DFT results

Cu<sub>2</sub>Rh<sub>3</sub>Sr (P6/mmm, no. 191) was studied in DFT (r2SCAN), where its average volume of strontium atoms by Bader partitioning equals 16.9 Å3, its average volume of rhodium atoms by Bader partitioning equals 19.0 Å3 and its average volume of copper atoms by Bader partitioning equals 13.1 Å3.